Calculated properties

At the PBEsol level, Ba4Sn3GeO12 [P1] (remark: doubtful: the cell and its end members may not have kept one structure) shows a formation energy referenced to the P212121 phases of BaGeO$_3$ and BaSnO$_3$ of 7.497 meV/atom.